At the PBE+D3(BJ) level, Al5In3N4P4 (Cm) (remark: doubtful: it includes the strain energy of another functional's geometry) shows an excess enthalpy over a mechanical mixture of Pmc21 In$_2$NP and Pmc21 Al$_2$NP of 73.61 meV atom⁻¹.